When KBiZr<sub>2</sub>O<sub>6</sub> (space group Pmm2) (under 5 GPa) is calculated with HSE06@PBE, the calculated smallest direct gap is 4.990 eV.

We ran PBE0@PBE on a freestanding sheet of HfSn<sub>2</sub>S<sub>5</sub>Se and found that its calculated smallest direct gap is 2.620 eV.

We ran GGA-PBEsol on GaScO3 (space group R-3) (on the lattice of GaAlO3) and found that its calculated smallest direct gap is 4.909 eV.

When YAlO3 (space group R32) is calculated with GW (G0W0@PBE), the calculated smallest direct gap is 6.246 eV.

We ran HSE06@PBE on Ge<sub>2</sub>Bi<sub>2</sub>Te<sub>5</sub> (space group Cm) (-1% [010] uniaxial strain) and found that its calculated smallest direct gap is 0.604 eV.

We ran GGA-PBE on HfNiSi (space group F-43m) and found that its calculated smallest direct gap is 1.139 eV.

When Rb<sub>2</sub>Se<sub>3</sub> (space group Cc) (at the lattice parameters of K<sub>2</sub>Se<sub>3</sub>) is calculated with HSE06@PBE, the calculated smallest direct gap is 1.356 eV.

We ran HSE06@PBE on YAl<sub>2</sub>N<sub>3</sub> (space group Cmc2<sub>1</sub>) (+2% [010] uniaxial strain, lateral dimensions fixed) and found that its calculated smallest direct gap is 3.714 eV.

We ran PBE0 on MgScS<sub>2</sub>I (space group I-4m2) (+0.75% (001) biaxial strain) and found that its calculated smallest direct gap is 3.898 eV.

When Mg<sub>3</sub>Zn<sub>5</sub>S<sub>4</sub>Se<sub>4</sub> (space group Pm) (+1.5% [010] uniaxial strain) is calculated with SCAN, the calculated smallest direct gap is 2.456 eV.

We ran r2SCAN meta-GGA on Sn<sub>2</sub>CSe<sub>6</sub> (space group C222) (under 3 GPa) (remark: doubtful: the gap is so narrow that the bands may be crossed or inverted) and found that its calculated smallest direct gap is 0.034 eV.

We ran GGA-PBE on CuAgBr<sub>2</sub> (space group P-4m2) and found that its calculated smallest direct gap is 0.443 eV.